First-principles data

| Crystal | Space group | System | Method | Remark | Result |
|---|---|---|---|---|---|
| mitrofanovite Pt$_3$Te$_4$(11$\bar{2}$0) slab | - | d$_{slab}$ = 4.0 Å | DFT-PBEsol | - | density of states within about 0.2 eV of the Fermi level 0.734 states/eV per atom |
| Sc$_2$MoO$_6$(001) slab | #136 | d$_{slab}$ = 18.5 Å | SCAN+rVV10 | - | computed smallest direct gap 2.124 eV |
| MgY$_2$Zn$_3$Cd | #8 | - | PET-MAD-S 1.6 (machine-learned potential) | - | shear modulus (Hill average) 29.58 GPa; Young's modulus (Hill average) 76.44 GPa; highest zone-centre vibration of the computed cell 267.8 cm⁻¹; energy of mixing from MgY2Zn4 and MgY2Cd4 in the C2/m structure 18.23 meV/atom; Poisson's ratio (Hill average) 0.292; longitudinal speed of sound in a polycrystal 4.170 km/s |
| K$_2$PbHfSe$_4$ | #10 | neutral point defect Vac$_\text{K}$ (site 1 of 2), pure-element reservoirs, 32-atom supercell | PET-OMat-S (machine-learned potential) | - | formation energy 1.8 eV |
| SrCF | C2/m | (010) surface, 10.2 Å film | DFT-HSE06 | - | electron affinity 0.9 eV |
| Ti$_2$Ni$_3$CuAl$_2$ | #156 | point defect Co$_\text{Ni}$ (next to 3 Al, 1 Cu, 3 Ni and 4 Ti), 1 in every 12 substituted | GAM | doubtful: it includes the strain energy of another functional's geometry | substitution energy 0.5 eV |
| RuNi$_5$(010) slab | #59 | d$_{slab}$ = 11.2 Å | r²SCAN+rVV10 | - | work function 4.6 eV |
| HfTiCo2Cu2Al2 | P-4m2, tetragonal | neutral aluminum-on-copper antisite defect (Al_Cu), 32-atom supercell, elemental reference states | PET-OMAD-S (machine-learned potential) | - | formation energy 0.0 eV |
| MnGaGe | #129 | point defect Hg$_\text{Ga}$, 1 in every 8 substituted | MACE-MPA-0 (machine-learned potential) | - | substitution energy 1.3 eV |
| IrCuB | #43 | neutral point defect Ir$_\text{B}$, 24-site supercell | DFT-PBEsol | - | mean outward shift of the defect site's first shell of neighbours 0.249 Å; largest shift of a host atom 1.085 Å |
| Cu4HfZrTe6 | Cm, monoclinic | - | DFT-PBEsol | - | volume 24 Å³ per atom |
| ordered BaSe$_{0.8}$Te$_{0.2}$(100) slab | #71 | d$_{slab}$ = 9.4 Å | r²SCAN+D3(BJ)-ATM | - | ionization potential 4.1 eV |
| Sc$_5$Pt$_4$Ga | #123 | - | DFT-HSE06 | - | density of states within about 0.2 eV of the Fermi level 0.419 states/eV per atom |
| luzonite Cu$_3$AsS$_4$ | - | point defect Pb$_\text{As}$, 1 in every 4 substituted | TM | doubtful: it includes the strain energy of another functional's geometry | substitution energy 0.0 eV |
| Sr$_2$AgGa$_3$ | #69 | - | DFT-r2SCAN | - | lattice constant a 8.659 Å; lattice constant b 9.080 Å; lattice constant c 15.68 Å |
| Ag$_3$MnF$_7$(010) slab | #8 | d$_{slab}$ = 10.6 Å | DFT-HSE06 | doubtful: this k-mesh is coarse for a metal | ionization potential 7.0 eV |
| RhAgAuZn3 | I4/mmm | - | DFT-PBEsol | - | volume 15 Å³ per atom |
| Fe$_2$CoGe | #123 | neutral point defect Vac$_\text{Fe}$, 32-site supercell | DFT-r2SCAN | - | density of states within about 0.4 eV of the Fermi level 0.627 states/eV per atom; spin polarisation near the Fermi level -39.82 %; net spin moment of the cell 54.78 μB; largest spin moment on one atom 2.932 μB |
| SrMg$_4$Pd$_2$ | #136 | neutral point defect Vac$_\text{Mg}$, 28-site supercell | DFT-r2SCAN | - | mean outward shift of the defect site's first shell of neighbours -0.027 Å; largest shift of a host atom 0.223 Å |
| MgCd3HgTe5 | R3m | As substituting for Te (next to 3 Cd and 1 Mg), 1 in 20 | DFT-PBEsol | - | computed widest gap near the Fermi level 0.366 eV; computed gap between filled and empty levels 0.000 eV |
| Ru$_2$CoNi$_2$Al$_5$ | #123 | point defect Mo$_\text{Ru}$, 1 in every 8 substituted | DFT-PBEsol | doubtful: the cell isn't fully relaxed | substitution energy 1.9 eV |
| SrMg$_3$Ag$_2$ | #191 | neutral point defect Ag$_\text{i}$, 36-site supercell | DFT-HSE06 | - | density of states within about 0.4 eV of the Fermi level 0.434 states/eV per atom |
| AgCd$_2$GaSe$_4$ | #8 | - | DFT-HSE06 | - | volume 27 Å³ per atom |
| YSc4Pd5 | P4/mmm | (101) surface, 9.8 Å film | DFT-r2SCAN | - | surface energy 1.6 J/m² |
| PtPd$_3$Bi$_8$(0001) slab | #148 | d$_{slab}$ = 11.7 Å | optB88-vdW | - | work function 4.0 eV |
| Sc$_3$Pd$_7$ | #2 | - | HISS | - | density of states within about 0.4 eV of the Fermi level 0.246 states/eV per atom |
| montroydite (HgO) | Pnma | As substituting for O, 1 in 16 | DFT (LDA) | - | net spin moment of the cell 1 μB; largest spin moment on one atom 0.194 μB |
| MgTi$_2$C(11$\bar{2}$0) slab | #160 | d$_{slab}$ = 4.6 Å | DFT-r2SCAN | - | mean distance to the nearest neighbour 2.273 Å; distance between the film's outermost nuclei 3.019 Å; shortest distance between two atoms 2.001 Å |
| GaBAs$_2$ | #42 | neutral point defect As$_\text{Ga}$ (site 2 of 2), 32-site supercell | DFT-r2SCAN | - | mean outward shift of the defect site's first shell of neighbours 0.082 Å; largest shift of a host atom 0.278 Å |
| Y$_2$ScZn(110) slab | #99 | d$_{slab}$ = 7.3 Å | HISS | - | computed band gap 0.0 eV |
| Bi$_2$Ge$_3$O$_9$ | #176 | point defect H$_\text{O}$ (next to 1 Ge), 1 in every 18 substituted | DFT (LDA) | - | net spin moment of the cell 1 μB; largest spin moment on one atom 0.572 μB |
| MoVTe$_4$ | #8 | two-dimensional (2D) nanosheet, 2-layer stack | HISS+SOC | - | density of states within about 0.2 eV of the Fermi level 0.326 states/eV per atom |